Calculated properties

A neutral Ti-on-Si antisite (site 2 of 2) in TiSi3O8 (space group Cmmm) (24-atom cell, from the pure elements) was studied in DFT (PBE) (remark: doubtful: it includes the strain energy of another functional's geometry), where its ΔE<sub>f</sub> equals -0.53 eV.

ZnMg<sub>3</sub>Se<sub>2</sub>S<sub>2</sub> (space group No. 8) was studied in PET-OMAD-S (machine-learned potential), where its volume equals 23.4 Å³/atom.

MgGe<sub>3</sub>O<sub>4</sub> (space group No. 38) was studied in rVV10, where its D<sub>calc</sub> equals 4.178 g/cm3, its mean nearest-neighbour distance equals 2.007 Å, its a-axis length equals 4.052 Å, its lattice constant b equals 6.811 Å, its lattice constant c equals 8.820 Å and its avg. distance from Ge to its 4 NNs equals 2.107 Å.

A (100)-oriented film of TiGeSb (approximately 7 Å thick, with Lu on the outermost Sb sites) was studied in DFT (PBEsol), where its magnetic moment equals 0.13 μB per atom.

Br substituting for Te in PdTe2 (space group Pa-3) (12.5% Br) was studied in DFT (PBE), where its a-axis length equals 6.686 Å, its doped-site bond distance d<sub>avg</sub>, averaged over the 4 nearest neighbours equals 2.915 Å and its volume change per atom equals -0.190 %.

A N<sub>O</sub> center (site 3 of 3) in ordered Sn<sub>0.75</sub>Ge<sub>0.25</sub>O<sub>2</sub> (space group No. 71) (1/16 substitution) was studied in DFT (PBE) (remark: doubtful), where its total magnetic moment per cell equals 1 μB.

Within PBE+D3, a neutral Bi vacancy (site 3 of 8) in Bi4Se3Te3 (space group Pm) (40-atom cell, from the pure elements) (remark: doubtful: it includes the strain energy of another functional's geometry) is found to have a ΔE<sub>f</sub> of 2.63 eV.

TeSe (space group No. 123) was studied in PET-OMAD-S (machine-learned potential) (remark: doubtful: the cell and its end members may not have kept one structure), where its ΔE<sub>mix</sub> vs. Pm-3m Te and Pm-3m Se equals -14.25 meV/atom.